First-principles data

Formula, Space group, Functional, Shear modulus [GPa], Young's modulus [GPa], Poisson ratio, Density [g/cm³], Hydrostatic bulk modulus [GPa], Universal anisotropy index
Fr2HgF4, I4/mmm, r2SCAN, 10.5, 28.5, 0.35, 7.37, 31.8, 0.88